Nb6Cu4Ga3 (P2_12_12_1)
functional: GGA-PBEsol
E_f: -0.23 eV per atom

Hf6RuBi2 (P-62m)
functional: r²SCAN
E_f: -0.31 eV per atom

Li2BiTa3S6 (C2/m)
functional: optB86b-vdW
E_f: -1.10 eV per atom

Ag5Ba2YS6 (C2/m)
functional: r²SCAN
E_f: -1.24 eV per atom